DFT results

## HfAl2O5 in non-crystalline form, reaction Hf-O + H2O → Hf-OH + H-O of one molecule with one Hf-O bond, single 2.07 Å bond chosen for low E_TS, 7 O around the attacked Hf, 2 Al and 1 Hf around the leaving O, whose other bonds make 103° and 104° with this one
r2SCAN on r2SCAN+rVV10 geometries results
remark: the same calculation in r2SCAN+rVV10 missed its lab check on reaction energies; a learned potential made the glass; other bonds change too; the search is unsure in glasses with a metal; the attacked bond doesn't fully break; includes a lasting rearrangement of the glass
reaction energy ΔE referenced to the isolated molecule and the bare glass, negative if favorable: -0.55 eV